DFT results

Y4O2I3Br [Cm, No. 8] was studied in MACE-MPA-0 (machine-learned potential) (remark: doubtful: it includes the strain energy of another functional's geometry), where its energy of mixing from Y2OBr2 and Y2OI2 in the C2/m structure equals 2.257 meV/atom.

Y2OIBr [C2/m] was studied in r2SCAN+D3(BJ), where its energy of mixing from Y2OBr2 and Y2OI2 in the C2/m structure equals -1.713 meV/atom.